DFT results

- O9Sr3TaTi2 in P-3m1, #164, V_Sr^{×} defect (site 1 of 2), 30-atom supercell, elemental reference states: PBEsol E_form 3.8 eV
- Cu4PdSb in F-43m, #216, V_Cu^{×} defect, 24-atom supercell, elemental reference states: r2SCAN+SOC E_form 0.6 eV